Calculated properties

cubic Ga7AlAs8 (F-43m, cubic), chromium at the gallium position (Cr_Ga), ordered-alloy cell, site 4a, As coordination number 4, mean interatomic distance to these As atoms 2.46 Å
functional: HSE
shortest Cr–As bond length, q = +1: 2.44 angstrom
magnitude of the Cr displacement from its lattice site for defect charge +1: 0.08 angstrom
shortest Cr–As bond length, q = 0: 2.46 angstrom
magnitude of the Cr displacement from its lattice site for defect charge 0: 0.04 angstrom
shortest Cr–As bond length, q = -1: 2.47 angstrom
magnitude of the Cr displacement from its lattice site for defect charge -1: 0.04 angstrom